Simulation summary

Formula & Space group & Theory & Remark & Heat of formation [eV/atom] \\
\hline
Mg$_{4}$MnSe$_{4}$Te & I$\bar{4}$ & r²SCAN+rVV10 & - & -1.25 \\
MoRhCo6 & P4/mmm & OFR2 & - & 0.08 \\
BaLiP & P63/mmc & r2SCAN meta-GGA & - & -1.11 \\
K2Ga2S3Se & R3m & DFT-LDA & doubtful: it includes the strain energy of another functional's geometry & -0.65 \\
PbNi2Cl6 & P-31m & GGA-PBEsol & - & -0.79 \\
PtZn & Pmmn & GGA-PBEsol & - & -0.43 \\
ordered Ge$_{0.75}$Sn$_{0.25}$S$_{0.75}$Te$_{0.25}$ & Amm2 & GGA-PBEsol & doubtful: it relaxed to a cell whose proportions differ from the given one's by over 8% & -0.22 \\
ordered SrMgZn$_{0.5}$Hg$_{1.5}$Si$_{2}$ & Cm & GGA-PBEsol & - & -0.24 \\